Calculated properties

Formula  Symmetry  Method  V/N [Å3/atom]
CsBaPS₄  No. 62  r²SCAN+rVV10  28.3